Computed values

Crystal, Symmetry, System, Functional, Remark, Result
ordered Hf₀.₅Zr₀.₅O₂, #7, "lanthanum replacing zirconium neighboring nitrogen replacing oxygen, chemically ordered alloy, most stable configuration at every charge state", HSE06, not checked against measurements, "V_rel (q = 0) 12.8 Å3; rate of change of formation energy with (001) in-plane biaxial tensile strain at charge 0 -189 meV/%; strain derivative of the defect formation energy under uniaxial tension along [100], charge state 0 -86 meV/%"
reaction NiCl₂* → NiCl* + Cl* on Ni-terminated δ-Ni₂Si(100) (axes b < a < c) precovered with 5.7 I per nm², -, 1.05 nm² of surface per periodic cell, harmonic transition-state theory on r2SCAN+rVV10//rev-vdW-DF2, "the same calculation in rev-vdW-DF2 missed its lab check on clean surfaces' barriers; it may split as it lands; the barrier may be too low, as DFT didn't follow the whole path", "log10(k1/s⁻¹), forward step, T = 200 °C 1.8; log10(k1/s⁻¹), forward step, T = 300 °C 3.6; log10(k1/s⁻¹), forward step, T = 400 °C 4.9"
InP, F-43m, "Fe on In's site at the In core of the 90° Shockley partial, Burgers vector 1/6⟨112⟩, line along ⟨110⟩, glide plane (111), core structure: glide set, with the double-period reconstruction, one defect per 16.7 Å of line", HSE06 on r2SCAN geometries, the same calculation in r2SCAN missed its lab check in Si, binding energy to the dislocation in charge state 0 (positive = attractive) 0.39 eV
H transfer to the surface (SiH₃N(CH₃)₂* → SiH₂N(CH₃)₂* + H*) on the Si-terminated TaSi₂(101̄2) slab with a preadsorbed I layer of 6.5 atoms nm⁻², -, 1.53 nm² of surface per periodic cell, rev-vdW-DF2, the surface itself rearranges; the search may have missed a lower arrangement of the layer, "Si–H distance in the transition state, breaking bond 2.11 angstrom; ν_imag of the transition state (magnitude, slab frozen) 211 cm^-1; net adsorbate charge at the transition state from Bader analysis -0.93 e; ΔZPE‡ (forward) 0.00 eV"
monoclinic HfO2, P21/c, "vacancy of O next to interstitial H, on the O site with 4 Hf neighbours at a mean 2.20 Å, net spin 1 μB at charge 0 and 0 μB at charge -1, in a metastable form at charge 0", HSE06, one charge is never the lowest (negative U), acceptor ionization energy (0/1-) 4.80 eV; (0/1-) level's depth below the conduction band minimum 0.92 eV
interstitial H near the orthorhombic HfO₂(100)/amorphous SiO₂ interface, -, "on the a-SiO₂ side, 1.8 Å from interface 1, bonds: 1 O at charge +1, 1 Si at charge -1", HSE06, one site in one model, "net spin magnetic moment in charge state +1 0.00 μB; d_min of the H atom (bond to O, q = +1) 0.974 angstrom; IAO charge of the H atom, charge state +1 0.41 e"
the gas-phase ligand exchange RuH2F3 + SiH4 → RuH3F2 + SiH3F, -, -, ωB97X-D3(BJ), "a species has a lower, rearranged form; a species is a high-lying doublet, not what would really form", change in entropy from reactants to products at 298 K and 1 bar 18.4 J/(mol K); ZPE contribution to the enthalpy of reaction -1.0 kJ mol⁻¹
"GaN(101̄0) terminated by one NH₂ per top Ga and one H per top N, after NH₂→F substitution of 6.1 per nm²", -, simulation cell with a 0.99 nm² cross-section parallel to the surface, HSE06//r2SCAN+rVV10, -, "vacuum level shift relative to the unmodified surface, referenced to the electrostatic potential deep in the slab 2.69 eV"
monoclinic ZrO₂, #14, "aluminum replacing zirconium, charge -1, C1 symmetry, atom: the defect's Al, with 6 O as neighbours", RPBE at r2SCAN's lattice, -, Einstein frequency along the stiffest axis (all other atoms fixed) 384 cm^-1
a-InGaZnO₄ surface at a coverage of 6.9 OH/nm², -, "band of the C-C stretch of CH3 bonded to C (mixed with the rock of CH3 bonded to C; the lower in wavenumber of 2 such; 2 modes per cell) at the reacting site after the step O-H* + Si(OEt)4 → O-Si(OEt)3* + EtOH, cell covering 1.2 square nanometres", PBEsol, "one small patch, and a learned potential made the glass; the product may have lower forms", mean bond distance of the stretching bonds 1.511 angstrom
(101̄0) α-quartz SiO₂ bearing 7.6 vicinal OH groups per nm², -, "etch step (*O)3Si(OH) + HF(g) + H2O(g) → (*O)2SiF(OH) + *OH + H2O(g) (HF breaking the Si-O back bond, with H2O as the proton's relay), computational cell spanning 1.31 nm² in the surface plane", HSE06-D3(BJ)//r2SCAN+rVV10, -, "E_LUMO of the reacted slab (E_vac = 0, any gas product removed) -1.87 eV"
"Ca-Ti co-doped h-BN-like AlN (16.7% Ca, 16.7% Ti of cation sites), constrained to be planar", -, "Al₃₂Ca₈Ti₈N₄₈ SQS supercell, one configuration, coherent with wurtzite (0001) at +2% biaxial strain", r2SCAN+rVV10, the same calculation in HSE06 missed its lab check, computed E_gap (counting any defect levels) 0.70 eV
diffusion of the interstitial H along the Σ11 (113)[1-10] symmetric tilt grain boundary in fluorite NiSi2, -, -, RPBE, not checked against measurements, "[11̄0] migration barrier 0.51 eV; [332̄] migration barrier 0.86 eV; migration barrier along the easiest direction, referenced to bulk 0.34 eV; migration barrier in the easiest direction minus the bulk's, plus the segregation energy -0.77 eV"
amorphous Cu₅₀Ta₅₀ with one added K atom, -, "largest-void insertion with ionic relaxation, mean of the per-site values", r2SCAN, a learned potential made the glass, q_Bader(K) at the lowest-barrier saddle point 0.52 e; V_Bader(K) at the lowest-barrier saddle point 13.8 Å3; m_K at the transition state (TS) of the lowest-barrier hop 0 μB; nearest-neighbor distance of K at the saddle point of the lowest-barrier hop 2.56 angstrom
SiClN(CH₃)₂(ads) → SiN(CH₃)₂(ads) + Cl(ads) on CoSi₂(110) with mixed Co/Si termination, -, -, harmonic transition-state theory on r2SCAN+rVV10//rev-vdW-DF2, the same calculation in rev-vdW-DF2 missed its lab check on barriers, "log10(k1/s⁻¹), forward step, T = 200 °C 8.8; log10(k1/s⁻¹), forward step, T = 300 °C 9.7; log10(k1/s⁻¹), forward step, T = 400 °C 10.4; log10 of the reverse reaction rate per site in s⁻¹ at unit coverages and 300 °C 3.9"
"gallium zinc oxide (amorphous, 2 Ga per 1 Zn)", -, "O atom (bonded to 2 Ga and 1 Zn; 3.90 Å from the defect) at interstitial H (charge -1; as a hydroxyl; nearest metals Ga at 2.4 Å, Ga at 2.4 Å, Ga at 2.6 Å, Ga at 2.9 Å and Ga at 3.0 Å)", r2SCAN, such values missed their lab check; a learned potential made the glass; metals trap two of the electrons; includes a lasting rearrangement of the glass, NQCC C_Q for ¹⁷O 5.74 MHz; electric-field-gradient (EFG) asymmetry η 0.28